Crystal & Space group & System & Functional & Remark & Result \\
\hline
diamond (C) & - & substitutional I, +2 charge state with 1 unpaired e⁻, excluding scattering by free carriers & r2SCAN + T-matrix and Boltzmann transport & this method missed its lab check on dopants that give free carriers; leaves out scattering by the defect's spin or reorientation & threshold defect concentration (10% decrease in lattice thermal conductivity κ$_{lat}$, 300 K) 7.2e+17 per cm³; threshold defect concentration (50% decrease in lattice thermal conductivity κ$_{lat}$, 300 K) 1e+19 per cm³ \\
bixbyite In$_{2}$O$_{3}$ & Ia$\bar{3}$, No. 206 & Zn substituting for In, In(C2) site, charge 0, 1 unpaired electron & HSE06 (partly with r2SCAN force constants) + T-matrix and Boltzmann transport & the same calculation in r2SCAN missed its lab check; leaves out scattering by the defect's spin or reorientation; the change in the bonds probably reaches beyond the atoms calculated & threshold defect concentration (10% decrease in lattice thermal conductivity κ$_{lat}$, 300 K) 4.4e+19 per cm³; threshold defect concentration (50% decrease in lattice thermal conductivity κ$_{lat}$, 300 K) 7.8e+20 per cm³ \\
4H-SiC & P63mc & Ag on Si's site, 4H polytype, hexagonal (h) Si site, charge -1, 2 unpaired electrons, no free-carrier scattering, averaged over directions & r2SCAN + T-matrix and Boltzmann transport & this method missed its lab check on dopants that give free carriers; the defect's scattering is probably a little low; leaves out scattering by the defect's spin or reorientation; may not be converged in the phonon mesh; rough, as its electronic state depends on the k-points; the force constants are rough; sensitive to a small gap between the defect's levels & threshold defect concentration (10% decrease in lattice thermal conductivity κ$_{lat}$, 300 K) 9.7e+17 per cm³; threshold defect concentration (50% decrease in lattice thermal conductivity κ$_{lat}$, 300 K) 2e+19 per cm³ \\
InAs & - & Zn interstitial, q = +2, without phonon-carrier scattering & HSE06 (partly with r2SCAN force constants) + T-matrix and Boltzmann transport & the same calculation in r2SCAN missed its lab check on dopants that give free carriers; the defect's scattering is probably a little low & threshold defect concentration (10% decrease in lattice thermal conductivity κ$_{lat}$, 300 K) 9.9e+18 per cm³; threshold defect concentration (50% decrease in lattice thermal conductivity κ$_{lat}$, 300 K) 1.9e+20 per cm³ \\
ZnInGaO4 & R3m & Mn on Zn's site, ordered model, charge +1, 4 unpaired electrons, no free-carrier scattering, averaged over directions & HSE06 (partly with r2SCAN force constants) + T-matrix and Boltzmann transport & the same calculation in r2SCAN missed its lab check on dopants that give free carriers; the defect's scattering is probably a little low; leaves out scattering by the defect's spin or reorientation; the real, disordered material conducts heat much less well & threshold defect concentration (10% decrease in lattice thermal conductivity κ$_{lat}$, 300 K) 1.1e+20 per cm³ \\